Calculated properties

Q: What does PBE+D3(BJ) give for Janus SnSSe?
A: The ρ is 5.316 g/cm^3, the mean nearest-neighbour (NN) spacing is 2.640 angstrom, the lattice constant a is 3.748 angstrom, the cell parameter along the c axis is 5.897 angstrom and the mean distance d_avg of the 6 nearest atoms from the Sn site is 2.654 angstrom.

Task: estimate the PBE+U result for LiInW2O8 (lithium indium tungstate) (space group P2) (remark: doubtful).
Answer: directionally averaged hole effective mass (harmonic mean) 2.851 m0

Task: estimate the SevenNet-0+D3(BJ) (machine-learned potential) result for BaSrZr2O6 (space group P4/mmm).
Answer: average volume per atom 14.9 Å³/atom

Task: estimate the PET-MAD-S 1.6 (machine-learned potential) result for SrHfBi2Sb2 (space group Aem2) (biaxial ε_∥ = -1.5%, (100) plane).
Answer: strain energy 4.506 meV per atom and avg. in-plane stress (+ = tension) -1.660 GPa

Task: estimate the DFT-PBEsol result for TaWCo6 (space group P-6m2) (uniaxial strain ∥ [0001]: -3%).
Answer: electronic DOS in a window of about ±0.2 eV centered on the Fermi energy 0.925 states/eV per atom and uniaxial stress (+ tensile, − compressive) -14.85 GPa

Q: What does PBE+D3(BJ) give for CdSnO2 (space group Pm)?
A: The mean distance d_avg of the 4 nearest atoms from the Cd site is 2.309 angstrom.

Q: What does HSE03 give for CSi9 (space group I-4)?
A: The theoretical E_gap is 1.18 eV.

Task: estimate the DFT-PBEsol result for TaGe (space group P63/mmc) (at 4 GPa, started as wurtzite).
Answer: electronic DOS in a window of about ±0.2 eV centered on the Fermi energy 0.767 states/eV per atom, ⟨v_F⟩ 4.260 10⁵ m/s and enthalpy relative to the zinc-blende phase -762.8 meV per atom

Task: estimate the DFT-PBEsol result for PbTiO2S (space group P4/mmm) (pressurized to 5 GPa).
Answer: lattice constant a 3.892 angstrom, cell parameter along the c axis 4.801 angstrom, ρ 7.286 g/cm^3, mean nearest-neighbour (NN) spacing 2.198 angstrom, minimum first-shell distance around S 2.401 angstrom and longest S bond length in the first coordination shell 2.401 angstrom

Q: What does DFT-PBEsol give for GaAlSb2 (space group P3m1) (uniaxial strain ∥ [11-20]: -1.5%)?
A: The strain energy is 1.773 meV per atom and the uniaxial stress (+ tensile, − compressive) is -1.279 GPa.

Q: What does DFT-PBE give for Sc2GaAlO6 (space group R3)?
A: The ρ is 4.462 g/cm^3, the mean nearest-neighbour (NN) spacing is 1.952 angstrom, the lattice constant a is 5.163 angstrom, the cell parameter along the c axis is 13.67 angstrom and the mean distance d_avg of the 6 nearest atoms from the Ga site is 2.043 angstrom.

Q: What does PW91 give for Mg2ZrTiO6 (space group P4/mmm) (remark: doubtful)?
A: The directionally averaged hole effective mass (harmonic mean) is 1.624 m0.

Q: What does rev-vdW-DF2 give for Al4Se3S (space group P3m1)?
A: The average volume per atom is 24.4 Å³/atom.

Q: What does optB88-vdW give for LaIr3Si2 (space group P6/mmm) (at the lattice parameters of LaIr3Ge2)?
A: The electronic DOS in a window of about ±0.2 eV centered on the Fermi energy is 0.400 states/eV per atom.

Task: estimate the DFT-PBEsol result for Fe3C (iron carbide) (space group Pnma) (biaxial ε_∥ = -1.6%, (001) plane).
Answer: electronic DOS in a window of about ±0.4 eV centered on the Fermi energy 1.008 states/eV per atom, degree of spin polarisation around E_F -3.45 %, highest spin moment of any atom 1.747 μB and avg. in-plane stress (+ = tension) -5.981 GPa

Task: estimate the DFT (LDA) result for Sn3STe2 (space group P-3m1) (ordering with P-3m1 symmetry, 33% of pairs unlike).
Answer: average volume per atom 27.8 Å³/atom

Q: What does DFT-PBEsol give for TaVSe5 (space group Pm)?
A: The average volume per atom is 27.4 Å³/atom.

Task: estimate the DFT-PBE result for HfZr3S8 (space group P1) (uniaxial strain ∥ [100]: -0.8%).
Answer: average volume per atom 20.7 Å³/atom

Q: What does DFT-PBEsol give for RuCoSn2 (space group P6/mmm)?
A: The enthalpy of formation is -0.05 eV per atom.

Task: estimate the PBE+D3(BJ) result for a sheet of Bi3Sb3SeS2Te6 (remark: doubtful).
Answer: electron affinity (EA) 4.15 eV

Task: estimate the optB88-vdW result for WNb3S7Se (space group P3m1) (biaxial ε_∥ = +0.5%, (0001) plane).
Answer: theoretical E_gap 0.00 eV

Task: estimate the DFT-PBE result for Sn3C5 (space group P-43m).
Answer: average volume per atom 13.4 Å³/atom

Q: What does MS2 give for LiVF3 (space group R-3)?
A: The highest spin moment of any atom is 2.411 μB.

Task: estimate the PBE+D3(BJ) result for PbZnSSe (space group P3m1) (+1.5% strain along [1-100], no Poisson relaxation) (remark: doubtful: the gap is so narrow that the bands may be inverted).
Answer: average electron effective mass 0.12 m0

Task: estimate the DFT-PBE result for Ta2Nb2VMoN6 (space group P-6) (uniaxial strain ∥ [0001]: +2%).
Answer: theoretical E_gap 0.00 eV

Q: What does DFT-PBEsol give for W3Nb4 (space group R-3m)?
A: The enthalpy of formation is 0.36 eV per atom.

Q: What does DFT-PBEsol give for SrIn2TiO6 (space group R32) (at the lattice parameters of SrLa2TiO6)?
A: The mean nearest-neighbour (NN) spacing is 2.040 angstrom and the mean distance d_avg of the 6 nearest atoms from the In site is 2.399 angstrom.

Task: estimate the DFT (LDA) result for CdSnSb2 (space group I-42d).
Answer: theoretical E_gap 0.00 eV

Task: estimate the DFT (r2SCAN) result for Mg2ZnO3 (space group P-3m1) (biaxial ε_∥ = -1.2%, (0001) plane).
Answer: directionally averaged hole effective mass (harmonic mean) 1.095 m0, strain energy 3.672 meV per atom and avg. in-plane stress (+ = tension) -4.944 GPa

Q: What does MACE-MPA-0 (machine-learned potential) give for Sr2MnCoO6 (space group P4/mmm)?
A: The lowest optical phonon frequency at Γ (imaginary shown as negative) is -141.8 cm⁻¹.

Task: estimate the DFT-PBE result for CuNi2O3 (space group Cmmm).
Answer: magnetization M 0.60 μ_B/atom

Q: What does DFT-PBE give for TaVCSi (space group R3m) (+1.5% biaxial strain in the (0001) plane)?
A: The electronic DOS in a window of about ±0.2 eV centered on the Fermi energy is 0.866 states/eV per atom, the ⟨v_F⟩ is 3.580 10⁵ m/s, the strain energy is 3.720 meV per atom and the avg. in-plane stress (+ = tension) is 3.324 GPa.